r²SCAN predicts that WZrSiGe3 [C2] has a mass density of 8.865 g cm⁻³, an average nearest-neighbour interatomic distance of 2.591 Å, an a-axis length of 4.962 Å, a b-axis lattice constant of 8.990 Å, a unit cell dimension c of 5.030 Å and a conventional unit-cell parameter β of 119.5 °.
r²SCAN+D3(BJ) gives elemental selenium (Se) [Cmme] (at 6 GPa) an a-axis length of 4.264 Å, a b-axis lattice constant of 9.600 Å, a unit cell dimension c of 4.221 Å, a mass density of 6.072 g cm⁻³, an average nearest-neighbour interatomic distance of 2.225 Å and a d_min(Se–first shell) of 2.225 Å. Measurements on Se (phase not stated) at ambient pressure find a density of 4.79 g/cm³ (one of several solid forms).
LDA (VWN) predicts that tantalum(III) nitride (TaN) [P63/mmc] (at 1.5 GPa) has a density of electronic states g(E) within roughly 0.2 eV on either side of the Fermi level of 0.265 states/eV per atom and a mean Fermi velocity ⟨vF⟩ of 4.779 10⁵ m/s.
HSE gives Fe6Cu3PdNi2 [P4/mmm] (ε_biax = -1.5% in the (001) plane) a magnetic moment of 1.7 Bohr magnetons per atom.
GGA-PBEsol gives HfTaNb4B8 [C2/m] (ε_biax = +1.5% in the (001) plane) a volume per atom of 11 Å3/atom.
MACE-MPA-0 (machine-learned potential) gives Cu4Sb6N12O [I-43m] a wavenumber of the lowest-lying optical phonon at the Brillouin zone centre (negative if imaginary) of -98.60 cm^-1.
r²SCAN gives Heusler TiFe2Ge an isotropic Poisson ratio (VRH) of 0.238, a longitudinal sound velocity vl (polycrystalline) of 7.270 km/s, a speed of sound (shear waves, polycrystal) of 4.265 km/s and a θD from elastic constants of 618.1 K.
GGA-PBEsol gives LuTi3N4 [P63/mmc] a bulk modulus B0 of 266 GPa.
r²SCAN predicts that TbPtAs [F-43m] has a volume per atom of 22 Å3/atom.
LDA predicts that SrMgPd2Hg [I-4m2] has a formation energy per atom of -0.6 eV per atom.
mTASK predicts that Mg2WO5 [Cmcm] has a CBM effective mass of 1.31 m0.
PET-OMAD-S (machine-learned potential) gives Sn2Zn2SeTe3 [Cmmm] a wavenumber of the lowest-lying optical phonon at the Brillouin zone centre (negative if imaginary) of -69.12 cm^-1.